First-principles data

Task: estimate the PET-OMat-S (machine-learned potential) result for NiCu4 (R-3m).
Answer: V/N 12 Å³ per atom

Task: estimate the DFT-PBE result for Sr3Co8C6 (Fmmm).
Answer: V/N 11 Å³ per atom